Simulation summary

- monoclinic hafnium oxide (space group P2_1/c, #14), substitutional arsenic impurity at the oxygen site (AsO), O site with 3 Hf ligands, mean bond length 2.08 Å, net spin moment 0 μB when the charge is +5 and 1 μB when it is +4, metastable geometry at charge +4: DD-r2SCAN (remark: it has rearranged away from the named sites; one charge is never the lowest (negative U); such values missed their lab check) PL band width W(0 K) for electron capture by the +5 state 0.41 eV